Calculated properties

Task: estimate the r²SCAN ΔSCF result for a Ga atom (neighbours O at 1.86, 1.87, 1.90, 2.00 and 2.12 Å; nearest metal In at 3.05 Å) in amorphous multicomponent oxide with In, Ga and Zn cations in a mole ratio of 10:1:1 (defect-free quenched configuration #1) (remark: not checked against measurements; a learned potential made the glass).
Answer: Ga 2p BE shift vs. mean Ga BE of the defect-free film -0.02 eV

Q: What does harmonic transition-state theory on rev-vdW-DF2 give for the reaction NH3* → NH2* + H* on Mo(110) precovered with 7.1 CO per nm² (1.12 nm² cell) (remark: this method missed its lab check on clean surfaces' barriers; the layer rearranges into a higher form than its reference, and a lower one may exist; any barrier to entering the layer is left out)?
A: The log10(sr) at 300 °C, with sr the reactive sticking coefficient without blocking by the layer is -0.1.

Q: What does RPBE//rev-vdW-DF2 give for cleavage of AlH2(CH3)* into AlH2* and CH3* on γ-TiAl(110) terminated by Al?
A: The activation energy from the adsorbed reactant is 0.90 eV and the energy of the activated complex relative to the reactant in the gas phase is -0.60 eV.

Q: What does binary-encounter-Bethe (BEB) theory on Hartree-Fock orbitals with an ωB97M-V threshold give for gaseous AlMe3(CO) (name: carbonyltrimethylaluminium) (remark: not checked against measurements)?
A: The total ionization cross section at an incident electron energy of 70 eV is 15.0 Å², the total ionization cross section at an incident electron energy of 100 eV is 14.5 Å², the total ionization cross section at an incident electron energy of 200 eV is 11.4 Å², the total ionization cross section at an incident electron energy of 500 eV is 6.60 Å² and the total ionization cross section at an incident electron energy of 1000 eV is 3.99 Å².

Task: estimate the RPBE//r²SCAN+rVV10 result for tricarbonyl(2,3-dimethylbutadiene)ruthenium adsorbed on pristine Ru(0001) (supercell area of 1.01 nm²) (remark: not checked against measurements).
Answer: energy change on adsorption of the intact molecule (negative if bound) -0.90 eV

Task: estimate the PBEsol + Boltzmann transport with a constant mean free path result for Heusler Ru2NbAl (r2SCAN-optimized geometry) (remark: not checked against measurements; it has a gap, or nearly one, in some functional, so may be no metal).
Answer: orbital MR (B ⊥ I, Bλ = 100 T nm, three-axis average) 7.2 %, orbital MR (B ⊥ I, Bλ = 1000 T nm, three-axis average) 200 %, orbital contribution to the longitudinal magnetoresistance at Bλ = 100 T nm, averaged over x, y and z 2.3 % and orbital contribution to the longitudinal magnetoresistance at Bλ = 1000 T nm, averaged over x, y and z 22 %

Task: estimate the r²SCAN on r²SCAN+rVV10 geometries result for one H2O molecule in silicon-rich amorphous SiN:H containing 13 at.% hydrogen (modeled as Si52N56H16) (most stable location in one simulation box, center-to-nearest-atom distance in undisturbed glass: 2.16 Å, shortest contact: H···N 1.86 Å) (remark: not checked against measurements; the glass is a bond-switching model; for the intact gas, which may also react with the glass).
Answer: solution energy (relative to the free gas, negative if bound) -0.47 eV

Q: What does r²SCAN+rVV10 give for a freestanding ZnO thin film with (0001) orientation and 4 cation layers derived from the wurtzite structure (P63mc) ((2×2) surface cell of 36 Å², F⁻ added to the positive face and H⁺ to the negative face, 2 of each) (remark: not checked against measurements)?
A: The expansion (+) or contraction (−) of the 1–2 cation layer spacing relative to bulk (numbering starts at the face the polarization points toward) is 0.1 %, the expansion (+) or contraction (−) of the 2–3 cation layer spacing relative to bulk (numbering starts at the face the polarization points toward) is 0.2 % and the expansion (+) or contraction (−) of the 3–4 cation layer spacing relative to bulk (numbering starts at the face the polarization points toward) is 0.6 %.

Q: What does DFT-HSE06 give for a Cu(Hf) center in monoclinic hafnium(IV) oxide (P2_1/c, No. 14) (charge -2, spin 1/2, about C1 symmetry, nucleus: Hf with 7 O at 1.99 to 2.27 Å, 3.73 Å from the atom with the most spin) (remark: hardly checked against measurements for such a metal; the isotropic part lacks core polarization)?
A: The ¹⁷⁷Hf isotropic hyperfine parameter a_iso is 5.91 MHz and the axial part (A∥ − A_iso)/2 of the ¹⁷⁷Hf hyperfine tensor is 0.59 MHz.

Task: estimate the HSE06 on r²SCAN geometries result for an In atom (bonded to 5 O; to 6 O without the defect; 2.76 Å from the defect) at interstitial H (charge +1; as a hydroxyl; nearest metals Zn at 2.5 Å, In at 2.7 Å, Zn at 2.7 Å, In at 2.8 Å and Zn at 2.8 Å) in amorphous In-Ga-Zn oxide (In:Ga:Zn = 3:1:1) (remark: such values missed their lab check, which had only other elements; a learned potential made the glass).
Answer: indium-115 quadrupolar coupling C_Q -165 MHz

Q: What does DFT-r2SCAN give for an O atom (bonded to 2 In, 1 Ga and 1 Zn; to 1 In, 1 Ga and 2 Zn without the defect; 4.00 Å from the defect) at interstitial H (charge -1; as a hydroxyl; nearest metals Zn at 2.4 Å, Zn at 2.5 Å, Zn at 2.5 Å, Ga at 2.7 Å and In at 2.8 Å) in amorphous multicomponent oxide with In, Ga and Zn cations in a mole ratio of 5:1:6 (remark: not checked against measurements; a learned potential made the glass; it may ionize in a larger cell; metals trap two of the electrons, and in HSE06 such forms are almost never as stable as charge +1; includes a lasting rearrangement of the glass; without the cell's charged background, about 0.2 eV higher per unit of positive charge; with the core hole its sign may differ)?
A: The initial-state ΔBE(O 1s) vs. the O mean in the defect-free film is -0.01 eV and the initial-state ΔBE(O 1s) vs. the same atom without the defect is -0.02 eV.

Q: What does r²SCAN+rVV10 give for polar orthorhombic (Pca21) ZrO2 with Gd on 6.25% of the cation sites, Ge on 3.12% of the cation sites and compensating vacancies on 1.56% of the O sites (stress-free, one quasi-random Zr29Gd2GeO63 cell, single domain, axis 1 the long one and 3 along the polarization as counted from fluorite) (remark: not checked against measurements)?
A: The elastic constant C44 is 69 GPa, the elastic constant C55 is 63 GPa and the elastic constant C66 is 102 GPa.

Q: What does scalar-relativistic Hartree-Fock give for an isolated neutral N–Mg atom pair (lowest-lying state found, measured from the free-atom dissociation limit) (remark: not checked against measurements)?
A: The interaction energy at a separation of 0.3 Å is 922.1 eV, the interaction energy at a separation of 0.35 Å is 644.7 eV, the interaction energy at a separation of 0.4 Å is 458.4 eV, the interaction energy at a separation of 0.45 Å is 331.5 eV, the interaction energy at a separation of 0.5 Å is 243.5 eV and the interaction energy at a separation of 0.6 Å is 138.3 eV.

Q: What does r²SCAN ΔSCF on r²SCAN+rVV10 geometries give for an F atom (bonded to Si; one of 2 alike) of intact adsorbed SiF2 on β-Si3N4(0001) slab terminated by 6.0 NH2 and 6.0 NH per square nanometer of surface (0.67 nm⁻² coverage) (remark: not checked against measurements; at best metastable, as a reacted form is lower)?
A: The F 1s BE shift (reference: F attached to Si in SiF2 vapor) is -3.93 eV, the ΔBE_initial(F 1s) vs. F bonded to Si in SiF2(g) is -2.65 eV and the final-state contribution to the F 1s core-level shift relative to F bonded to Si in gas-phase SiF2 is -1.28 eV.

Task: estimate the DFT-r2SCAN result for the (201) symmetric tilt boundary about the [010] axis in rutile-phase SnO2 (remark: not checked against measurements; may depend on the cell's size).
Answer: grain-boundary energy, γGB 1.957 J/m² and grain-boundary free volume per unit area 0.15 Å

Task: estimate the ωB97M-V//r²SCAN+rVV10 result for atomic Cl adsorbed on bare Ge(100), with buckled dimers (p(2×2)) (coverage 0.78 per nm²) (remark: the same calculation in r2SCAN+rVV10 missed its lab check).
Answer: binding energy to the surface (negative if bound) -3.32 eV and ΔE_ads relative to ½ Cl2(g) -2.07 eV

Q: What does r²SCAN+rVV10 give for Sr-site-substituted SrTiO3 in the perovskite structure (1 Ba per 4 f.u.) ((001) film clamped to the lattice of LaNiO3, space group Cmm2, pseudocubic axes a ≤ b) (remark: not checked against measurements; for one orientation of the dopants)?
A: The lattice constant a is 3.806 Å, the cell parameter along the b axis is 3.806 Å, the lattice constant c is 4.083 Å, the cell volume divided by the number of formula units is 59.14 Å³ and the average M–X–M angle between connected octahedra is 170.6 °.

Task: estimate the r²SCAN+rVV10 result for TaCl5 on an unsupported h-BN monolayer (undissociated, 0.74 molecules/nm²).
Answer: nearest nonbonded approach of adsorbate Ta to surface N 3.75 Å and largest-magnitude change in Ta-Cl bond length on adsorption (signed) 0.038 Å

Task: estimate the CCSD(T)//ωB97X-D3(BJ) result for the gas-phase dissociative electron attachment e⁻ + GaH2(OSiMe3) → GaH(OSiMe3)⁻ + H (remark: not checked against measurements).
Answer: reaction threshold energy from thermochemistry at 0 K 1.63 eV

Task: estimate the r²SCAN + transition-state theory with r²SCAN vibrations result for a V(Ta) center in tantalum disilicide (P6_222, No. 180) (remark: this method missed its lab check on diffusion in compounds; a lower path may exist).
Answer: log10 Dd ∥ c (defect diffusivity in cm²/s, T = 300 °C) -47.2

Q: What does DFT-PBEsol give for wurtzite GaN with Zn on 2.08% of the cation sites and O on 2.08% of the anion sites (stress-free, one quasi-random Ga47ZnN47O cell) (remark: not checked against measurements)?
A: The static k value perpendicular to the c-axis at fixed strain is 10.16 and the εzz (static, z ∥ c) at constant strain is 11.24.

Task: estimate the PBEsol on r²SCAN geometries result for Ti dissolved in scandium trialuminide (Pm-3m, No. 221) (element-rich limits at μi = μi(pure element) or where a vacancy formation energy reaches zero, other compounds neglected) (remark: the same calculation in r2SCAN missed its lab check; this route is in doubt).
Answer: activation energy for Al-vacancy-mediated diffusion at equilibrium under Al-rich conditions, referenced to the most stable site 4.95 eV and Sc-rich equilibrium activation enthalpy of diffusion via V_Al, with its most stable site as the zero of energy 2.08 eV

Task: estimate the r²SCAN on HSE06 geometries result for C on Al's site next to a vacancy of Al in alpha-Al2O3 (R-3c) (charge -1, spin 1/2, about C1 symmetry, nucleus: Al with 6 O at 1.89 to 1.95 Å, part of the defect, 5.84 Å from the atom with the most spin) (remark: the isotropic part lacks core polarization).
Answer: ²⁷Al isotropic hyperfine coupling constant -0.02 MHz and b(²⁷Al) = (A∥ − A_iso)/2 0.10 MHz

Q: What does r²SCAN+rVV10//PBE0-D3(BJ) give for the gas-phase reaction Al(CH3CH(CH2)CH3)2(Me-amd) → Al(CH3CH(CH2)CH3)(Me-amd)(CH3) + CH3CHCH2 (Me-amd: N,N'-dimethylacetamidinate) (remark: the same calculation in ωB97M-V missed its lab check)?
A: The reaction enthalpy at 298 K is 81.6 kJ/mol.